Calculated properties

## Pt<sub>3</sub>Ti<sub>2</sub> [Cmcm, orthorhombic], +0.8% uniaxial strain along [001]
r²SCAN results
volume: 15.7 Å³/atom

## Ru<sub>2</sub>Si<sub>3</sub> [P-4c2, tetragonal], on the lattice of Pt2Si3
r²SCAN results
mean distance to the nearest neighbour: 2.432 Å
mean distance from the Ru site to its first shell of neighbours: 2.580 Å

## CsMgF3 [Pm-3m], started as Pm-3m
HSE results
theoretical band gap: 9.01 eV

## Rb<sub>6</sub>O<sub>2</sub>ClBr [Cmmm, orthorhombic]
TASK results
electron effective mass: 0.46 m_e

## CrLaCl<sub>2</sub>F<sub>4</sub> [I4/mmm, tetragonal], spins ferromagnetic
r²SCAN results
largest spin moment on one atom: 2.539 μB

## Zn<sub>5</sub>Mg<sub>2</sub>O<sub>7</sub> [Imm2, orthorhombic], Imm2 order with 43% unlike pairs
SOGGA results
remark: doubtful: it includes the strain energy of another functional's geometry
formation energy: -1.75 eV/atom

## RhPdMg<sub>4</sub> [Cmmm, orthorhombic]
vdW-DF3-opt2 results
density of states within about 0.2 eV of the Fermi level: 0.412 states/eV per atom

## InAlNi<sub>2</sub>Ta<sub>2</sub> [P-4m2, tetragonal]
MS1 results
volume: 16.4 Å³/atom

## Fe<sub>3</sub>Sr<sub>2</sub>O<sub>5</sub> [Cmmm, orthorhombic]
DFT-LDA results
theoretical band gap: 0.00 eV

## NpB6 [P4/mmm]
GGA-PBEsol results
volume: 9.5 Å³/atom

## C<sub>6</sub>N<sub>6</sub>S<sub>3</sub> [P2<sub>1</sub>, monoclinic]
rVV10 results
mean distance from the S site to its first shell of neighbours: 1.672 Å

## NbInP<sub>2</sub>O<sub>8</sub> [C2/m, monoclinic], at 3 GPa
HSE results
lattice constant a: 8.457 Å
lattice constant b: 5.202 Å
lattice constant c: 8.024 Å
density: 3.748 g/cm³
mean distance to the nearest neighbour: 1.663 Å
shortest distance from O to its first shell of neighbours: 1.469 Å

## BaAl2TiO6 [R-3], on the lattice of BaAl2HfO6
DD-r2SCANH results
theoretical band gap: 6.06 eV

## Mn<sub>2</sub>Co<sub>3</sub>Fe<sub>3</sub> [Fmmm, orthorhombic]
SevenNet-l3i5 (machine-learned potential) results
bulk modulus: 150 GPa

## Ga<sub>5</sub>As<sub>4</sub>Sb [R-3m, rhombohedral]
r²SCAN results
density: 6.418 g/cm³
mean distance to the nearest neighbour: 2.639 Å
lattice constant a: 3.800 Å
lattice constant c: 47.79 Å
mean distance from the Ga site to its 6 nearest neighbours: 2.717 Å

## Mn2IrRh2PtAl2 [P-4m2], P-4m2 order with 33% unlike pairs
r2SCAN+rVV10 results
magnetic moment: 1.15 μB/atom

## ZrHf<sub>2</sub>PbO<sub>7</sub> [P2<sub>1</sub>/m, monoclinic]
HSE results
lattice constant a: 7.019 Å
lattice constant b: 3.975 Å
lattice constant c: 11.54 Å
density: 7.997 g/cm³
mean distance to the nearest neighbour: 2.034 Å
β of the conventional cell: 98.10 °

## PtCoMn<sub>2</sub> [P4/mmm, tetragonal]
GGA-PBEsol results
density of states within about 0.2 eV of the Fermi level: 0.598 states/eV per atom
spin polarisation near the Fermi level: 62.01 %
largest spin moment on one atom: 3.339 μB

## UPt4B [P6/mmm]
GGA-PBEsol results
volume: 15.8 Å³/atom

## Hf<sub>2</sub>WSSe<sub>5</sub> [Cm, monoclinic], on the lattice of VHf2SSe5
MS-PBEl results
theoretical band gap: 0.00 eV

## Mg2Cd3S3Te2 [R3m]
PET-OMAD-S (machine-learned potential) results
bulk modulus: 48 GPa

## In<sub>2</sub>LiAgTe<sub>4</sub> [I-4, tetragonal]
AM05 results
theoretical smallest direct gap: 0.881 eV

## In<sub>3</sub>Ag<sub>13</sub> [Amm2, orthorhombic], +1% uniaxial strain along [100]
GGA-PBEsol results
density of states within about 0.4 eV of the Fermi level: 0.293 states/eV per atom
energy relative to the unstrained cell: 0.617 meV/atom
uniaxial stress, positive in tension: 0.647 GPa

## SnAu<sub>2</sub>S<sub>2</sub>Se [Cmc2<sub>1</sub>, orthorhombic]
HSE results
remark: doubtful: it includes the strain energy of another functional's geometry
formation energy: -0.21 eV/atom